First-principles data

Calculations on a (001)-oriented surface of rock-salt MgO (17.0 Å film) with HSE06 yield an electron affinity (EA) of 1.41 eV. When MgO (Fm-3m) is measured, the electron affinity is 1 eV.

With PBE, we obtain for GaAlNAs (P3m1) a unit-cell edge length a of 3.609 angstrom and a lattice constant c of 18.01 angstrom.